Simulation summary

## gas-phase protolysis Sc(Me-amd)Cp2 + HI → Sc(Me-amd)CpI + CpH, Me-amd: N,N'-dimethylacetamidinate
ωB97X-D3(BJ) results
bond length r(Sc–C) (reactant 1, reacting bond): 2.47 Å
BO_Mayer(Sc–C) of the reacting bond in reactant 1: 1.74
Sc Hirshfeld charge (first reactant): 0.42 e
reacting H-I bond distance in reactant 2: 1.61 Å
Mayer bond order in reactant 2 of the H–I bond involved in the reaction: 0.99

## transition state of the gas-phase protolysis Sc(Me-amd)Cp2 + HCl → Sc(Me-amd)CpCl + CpH, singlet path; Me-amd: N,N'-dimethylacetamidinate
ωB97X-D3(BJ) results
r(Sc–C) for the bond being broken: 2.57 Å
breaking-bond Sc-C MBO: 1.22
r(H–Cl) for the bond being broken: 1.53 Å
breaking-bond H-Cl MBO: 0.48
forming Sc–Cl bond length: 2.83 Å
Mayer bond index for the forming Sc-Cl bond: 0.48